Calculated properties

Pt2Pd3Ni3 (Pmmm, No. 47) (at the lattice parameters of Fe2Pd3Ni3) was studied in PBEsol+DMFT, where its largest screened d-shell local moment in the paramagnetic phase equals 0.417 μB, its highest instantaneous on-site magnetic moment of the d electrons equals 1.050 μB and its quasi-particle mass in units of the bare band mass equals 1.732.

Within PBEsol+DMFT, Fe2Ni3Cu (P4/mmm, No. 123) (-1.5% (110) biaxial strain) is found to have a largest screened d-shell local moment in the paramagnetic phase of 2.068 μB and a highest instantaneous on-site magnetic moment of the d electrons of 2.491 μB.

MgTiTe2 (P63/mmc, No. 194) was studied in PBEsol+DMFT, where its largest screened d-shell local moment in the paramagnetic phase equals 0.298 μB and its highest instantaneous on-site magnetic moment of the d electrons equals 1.766 μB.

Within PBEsol+DMFT, CrNi3S4 (P-43m, No. 215) is found to have a largest screened d-shell local moment in the paramagnetic phase of 0.220 μB, a highest instantaneous on-site magnetic moment of the d electrons of 1.930 μB and a quasi-particle mass in units of the bare band mass of 1.529.

Co6Li2CdSi3 (Cmmm, No. 65) was studied in PBEsol+DMFT, where its largest screened d-shell local moment in the paramagnetic phase equals 0.162 μB, its highest instantaneous on-site magnetic moment of the d electrons equals 1.331 μB and its quasi-particle mass in units of the bare band mass equals 1.455.

CrCuNi2 (F222, No. 22) was studied in PBEsol+DMFT, where its largest screened d-shell local moment in the paramagnetic phase equals 3.152 μB and its highest instantaneous on-site magnetic moment of the d electrons equals 3.506 μB.

Within PBEsol+DMFT, ScIrNiGa (P63mc) is found to have a largest screened d-shell local moment in the paramagnetic phase of 0.064 μB, a highest instantaneous on-site magnetic moment of the d electrons of 0.993 μB and a quasi-particle mass in units of the bare band mass of 1.108.

Within PBEsol+DMFT, Fe5GaAl2 (I4/mmm, No. 139) is found to have a largest screened d-shell local moment in the paramagnetic phase of 2.156 μB and a highest instantaneous on-site magnetic moment of the d electrons of 2.495 μB.

Fe7Pd9 (I4/mmm, No. 139) was studied in PBEsol+DMFT (remark: not the ground state), where its largest screened d-shell local moment in the paramagnetic phase equals 2.949 μB and its highest instantaneous on-site magnetic moment of the d electrons equals 3.054 μB.

Ca2RhZnO6 (C2/m, No. 12) was studied in PBEsol+DMFT, where its largest screened d-shell local moment in the paramagnetic phase equals 1.729 μB and its highest instantaneous on-site magnetic moment of the d electrons equals 2.197 μB.

Within PBEsol+DMFT, CoNi7 (P-6m2, No. 187) is found to have a largest screened d-shell local moment in the paramagnetic phase of 1.258 μB, a highest instantaneous on-site magnetic moment of the d electrons of 1.749 μB and a quasi-particle mass in units of the bare band mass of 2.385.

CrSiO3 (Pmma, No. 51) (at the lattice parameters of ZnSiO3) was studied in PBEsol+DMFT, where its largest screened d-shell local moment in the paramagnetic phase equals 3.888 μB and its highest instantaneous on-site magnetic moment of the d electrons equals 3.942 μB.

Ta3Ni (Pm-3n) was studied in PBEsol+DMFT, where its largest screened d-shell local moment in the paramagnetic phase equals 0.051 μB, its highest instantaneous on-site magnetic moment of the d electrons equals 1.092 μB and its quasi-particle mass in units of the bare band mass equals 1.074.

Ta4Co7Ag (R-3m) (-3% uniaxial strain along [1-100]) was studied in PBEsol+DMFT, where its largest screened d-shell local moment in the paramagnetic phase equals 0.372 μB, its highest instantaneous on-site magnetic moment of the d electrons equals 1.512 μB and its quasi-particle mass in units of the bare band mass equals 1.431.

Within PBEsol+DMFT, Fe2Pt3Ni2 (C2/m, No. 12) is found to have a largest screened d-shell local moment in the paramagnetic phase of 2.496 μB and a highest instantaneous on-site magnetic moment of the d electrons of 2.761 μB.

Cs2MoBr5I (I4mm) was studied in PBEsol+DMFT, where its largest screened d-shell local moment in the paramagnetic phase equals 1.914 μB, its highest instantaneous on-site magnetic moment of the d electrons equals 2.361 μB and its quasi-particle mass in units of the bare band mass equals 3.129.

Within PBEsol+DMFT, SiCoGe (Pnma) (+2% uniaxial strain along [010], other dimensions held) is found to have a largest screened d-shell local moment in the paramagnetic phase of 0.150 μB, a highest instantaneous on-site magnetic moment of the d electrons of 1.345 μB and a quasi-particle mass in units of the bare band mass of 1.278.

CrNi2Al (P4/mmm, No. 123) was studied in PBEsol+DMFT, where its largest screened d-shell local moment in the paramagnetic phase equals 3.755 μB and its highest instantaneous on-site magnetic moment of the d electrons equals 3.947 μB.

Within PBEsol+DMFT, LuNiC2 (P4/nmm, No. 129) is found to have a largest screened d-shell local moment in the paramagnetic phase of 0.060 μB, a highest instantaneous on-site magnetic moment of the d electrons of 1.041 μB and a quasi-particle mass in units of the bare band mass of 1.172.

Within PBEsol+DMFT, Ti3Rh6Fe2Co (C2/m, No. 12) is found to have a largest screened d-shell local moment in the paramagnetic phase of 2.004 μB and a highest instantaneous on-site magnetic moment of the d electrons of 2.456 μB.

Mn3B4 (Immm, No. 71) was studied in PBEsol+DMFT, where its largest screened d-shell local moment in the paramagnetic phase equals 1.222 μB, its highest instantaneous on-site magnetic moment of the d electrons equals 2.199 μB and its quasi-particle mass in units of the bare band mass equals 3.079.

Zr2TiCN2 (P3m1) was studied in PBEsol+DMFT, where its largest screened d-shell local moment in the paramagnetic phase equals 0.071 μB, its highest instantaneous on-site magnetic moment of the d electrons equals 1.442 μB and its quasi-particle mass in units of the bare band mass equals 1.049.

Ba2MgRhO6 (Fm-3m) was studied in PBEsol+DMFT (remark: not the ground state), where its largest screened d-shell local moment in the paramagnetic phase equals 1.562 μB and its highest instantaneous on-site magnetic moment of the d electrons equals 2.079 μB.

CoPt7 (Fm-3m, No. 225) was studied in PBEsol+DMFT, where its largest screened d-shell local moment in the paramagnetic phase equals 1.910 μB and its highest instantaneous on-site magnetic moment of the d electrons equals 2.014 μB.

Within PBEsol+DMFT, Y2MnRu2 (Immm) is found to have a largest screened d-shell local moment in the paramagnetic phase of 3.545 μB and a highest instantaneous on-site magnetic moment of the d electrons of 3.715 μB.

Within PBEsol+DMFT, CrHfPt6 (P4/mmm, No. 123) is found to have a largest screened d-shell local moment in the paramagnetic phase of 3.768 μB and a highest instantaneous on-site magnetic moment of the d electrons of 3.954 μB.

Y2Mo2O7 (Fd-3m, No. 227) was studied in PBEsol+DMFT, where its largest screened d-shell local moment in the paramagnetic phase equals 1.683 μB, its highest instantaneous on-site magnetic moment of the d electrons equals 2.150 μB and its quasi-particle mass in units of the bare band mass equals 4.327.

Within PBEsol+DMFT, Co2AgCu2In (P3m1) is found to have a largest screened d-shell local moment in the paramagnetic phase of 0.747 μB, a highest instantaneous on-site magnetic moment of the d electrons of 1.534 μB and a quasi-particle mass in units of the bare band mass of 2.397.

Within PBEsol+DMFT, GeCu2O4 (C2/c, No. 15) (-0.5% (110) biaxial strain) is found to have a largest screened d-shell local moment in the paramagnetic phase of 0.858 μB and a highest instantaneous on-site magnetic moment of the d electrons of 0.940 μB.

Mn6FeGaO2 (Fm-3m) was studied in PBEsol+DMFT, where its largest screened d-shell local moment in the paramagnetic phase equals 3.464 μB and its highest instantaneous on-site magnetic moment of the d electrons equals 3.650 μB.

Within PBEsol+DMFT, Ni2SiO4 (Fd-3m, No. 227) is found to have a largest screened d-shell local moment in the paramagnetic phase of 1.877 μB and a highest instantaneous on-site magnetic moment of the d electrons of 1.909 μB.

Cr3RuAl4 (P4/mmm) was studied in PBEsol+DMFT, where its largest screened d-shell local moment in the paramagnetic phase equals 3.256 μB and its highest instantaneous on-site magnetic moment of the d electrons equals 3.539 μB.